First-principles data

r2SCAN+rVV10 run on PbCd12Zn3Se16 [I-43m] finished: average volume per atom = 27.7 Å^3/atom
r2SCAN+rVV10, against HSE06's band edges run on MgZnSe2 [Pmn21], Si on Se's site finished: EC − ED = 2.03 eV
a learned potential, Reuss's bound at 300 K, on a structure that the potential relaxed and DFT didn't run on Zr26YP27 [Fm-3m, No. 225] finished: bulk modulus in the Reuss approximation at 300 K computed with a machine-learned force field = 142.3 GPa
DFT (PBEsol) run on Ta2HfC2(010) surface [Immm, No. 71] finished: WF = 3.96 eV